crystal & symmetry & case & functional & remark & electron affinity (EA) [eV] & expt. \\
\hline
SnWMoS6 & Cm, #8 & atomically thin sheet, 1-layer-thick film & mBEEF & - & 5.6 & - \\
PbCd2STe2 & P3m1, #156 & (11-20) surface plane, film thickness 4.7 Å & sX-LDA & - & 3.3 & - \\
Y2PdGe & Amm2, #38 & (010) surface plane, film thickness 3.9 Å & HSE12 & - & 1.8 & - \\
Ba2MgP2 & Cmc21, #36 & (100) surface plane, film thickness 8.9 Å & r²SCAN & - & 2.3 & - \\
Ba3SiI2 & Fddd, #70 & (010) surface plane, film thickness 3.5 Å & r²SCAN & - & 1.8 & - \\
GaAl2PSb2 & Imm2 & (100) surface, 4.2 Å film & HSE06 & - & 3.5 & - \\
InGa3PAs3 & R3m & (11-20) surface, 6.1 Å film & r²SCAN & - & 4.7 & - \\
Al3PAs2 & I-4m2 & (100) surface, 6.0 Å film & PBEsol & - & 5.2 & - \\
InGa2As2Sb & Imm2 & (100) surface, 4.2 Å film & PBEsol+D3 & - & 3.6 & - \\
TeSe5 & C2, #5 & (100) surface plane, film thickness 21.1 Å & PBEsol & - & 5.0 & - \\
Hf4PtS10 & C2/m, #12 & atomically thin sheet, 1-layer-thick film & N12-SX & - & 4.6 & - \\
PbSnS2 & - & (10-10)-oriented film, thickness ≈ 8 Å, indexed as {211} in the underlying cubic cell & LDA & - & 4.5 & - \\
AgCl (silver(I) chloride) & P42/mnm, #136 & (110) surface plane, film thickness 12.5 Å & OFR2 & doubtful: the cells may differ in a second way, such as a distortion that only some of them made, so their differences needn't come from the stated change & 4.6 & AgCl (Fm-3m): electron affinity = 3 eV \\
Cd2ZnTe3 & Cc, #9 & (010) surface plane, film thickness 20.2 Å & HSE06 & - & 3.8 & - \\
Sr2TeH2 & I4/mmm, #139 & (100) surface plane, film thickness 12.3 Å & optB88-vdW & - & 1.2 & - \\
LaYCrN4 & P21/m, #11 & (100) surface plane, film thickness 10.5 Å & r²SCAN & - & 3.9 & - \\
CsVCl6 & C2/m, #12 & (010) surface plane, film thickness 6.9 Å & r²SCAN & - & 6.2 & - \\
K4CdBi2 & R-3m, #166 & (11-20) surface plane, film thickness 9.1 Å & HSE06 & - & 2.7 & - \\
Ca2MgS3 & Immm & (100) surface, 11.6 Å film & r²SCAN & - & 2.4 & - \\
Cd3S2Te & Imm2, #44 & (100) surface plane, film thickness 4.3 Å & HSE06 & - & 3.3 & - \\
NaLi4NBr2 & R-3m, #166 & (11-20) surface plane, film thickness 7.6 Å & LDA & - & 2.6 & - \\
Zr3TiSe8 & R-3m & sheet, 1 layer & rVV10 & - & 5.4 & - \\
1T-vanadium(II) bromide & - & atomically thin sheet, 1-layer-thick film & r2SCAN+D3(BJ)+SOC & not the ground state & 3.0 & - \\
Sn2Te5 & C2/m, #12 & (100) surface plane, film thickness 17.5 Å & SCAN & - & 3.9 & - \\
Bi3Sb3S2Te7 & P1, #1 & atomically thin sheet, N = 2 layers & r2SCAN+D4 & doubtful & 4.2 & - \\
NaAgCdSe2 & P3m1, #156 & (11-20) surface plane, film thickness 8.7 Å & rMS-RPBEl & - & 3.3 & - \\
LaOAt & - & Se substituting for O in a sheet, 1 in 8 & PBEsol & - & 3.1 & - \\
Pt3TeS4Se & - & atomically thin sheet & r²SCAN & doubtful & 4.0 & - \\
BeGeN2 & - & (110)-oriented film, approximately 7 Å thick, indexed in the ordered unit cell, with Cd on the outermost Be sites & HISS+SOC & - & 2.9 & - \\
ordered In0.5Ga0.5Se0.5Te0.5 & - & atomically thin sheet & HISS & doubtful & 4.4 & - \\
CdSnWO6 & P42nm, #102 & (100) surface plane, film thickness 9.7 Å & GAM & - & 5.0 & - \\
Ge & P42/mnm & (110) surface, 9.2 Å film, hydrogen-capped & HSE06 & - & 3.4 & - \\